- anatase TiO2 with 1 Er for Ti and 1 Ta for Ti in 8 formula units, lowest arrangement found, stress-free, space group P1: GGA-PBEsol (remark: not checked against measurements; 4f levels left out) theoretical band gap 2.11 eV
- 180-degree domain wall lying in (100) in ferroelectric Pca21 Hf$_{0.5}$Zr$_{0.5}$O$_2$, with the tetragonal pattern kept and the polar layers shifted by half a cell, cations ordered in planes that alternate along c, at -3% biaxial strain across the polar axis: HSE06 on r2SCAN+rVV10 geometries (remark: not checked against measurements) theoretical band gap (of a single domain, on the supercell's k-mesh) 5.61 eV, theoretical band gap (with the walls, on the supercell's k-mesh) 5.57 eV, valence band edge relative to a single domain's 0.04 eV, conduction band edge relative to a single domain's 0.00 eV
- Sc-doped wurtzite GaN with Sc on 41.7% of cation sites, (0001) epitaxial film, -1% biaxial strain, alloy modeled by one Ga$_{28}$Sc$_{20}$N$_{48}$ SQS, polarization reversal of 48 formula units along the lowest path found without constraints: HSE06 on r2SCAN+rVV10 geometries theoretical band gap (at the transition state) 3.51 eV
- polar orthorhombic (Pca21) HfO2 with Ca on 3.12% of the cation sites and compensating vacancies on 1.56% of the O sites, stress-free, one quasi-random Hf31CaO63 cell, uniform polarization reversal with oxygen crossing the cation planes, through Pbcm: HSE06 on r2SCAN+rVV10 geometries theoretical band gap (at the transition state) 4.89 eV
- Hf$_{0.5}$Zr$_{0.5}$O$_2$:Si (9.38 cat%) in the monoclinic P21/c phase, cell and ions relaxed to zero stress, single Zr$_{15}$Hf$_{14}$Si$_3$O$_{64}$ SQS cell: r2SCAN meta-GGA (remark: not checked against measurements; the monoclinic phase is strongly distorted) theoretical band gap (counting any defect levels) 4.48 eV
- tetragonal (P42/nmc) ZrO$_2$ co-doped with 12.5 at.% Y and 6.25 at.% Mo (cation basis), cell and ions relaxed to zero stress, single Zr$_{26}$Y$_4$Mo$_2$O$_{64}$ SQS cell: DFT-LDA (remark: not checked against measurements) theoretical band gap (counting any defect levels) 2.29 eV
- a (111) superlattice of perovskite SrTiO3 and BaTiO3, 1 and 3 cation planes in turn, stress-free, space group R3m: DD-PBE0 on r2SCAN+rVV10 geometries (remark: not checked against measurements) theoretical band gap 3.71 eV
- rutile TiO2 with 4 Ta for Ti and 1 Ti vacancy in 16 formula units, lowest arrangement found, stress-free, space group F222: DD-PBE0 on r2SCAN+rVV10 geometries (remark: not checked against measurements; the rutile cell can't hold a distortion that may lower it) theoretical band gap 3.15 eV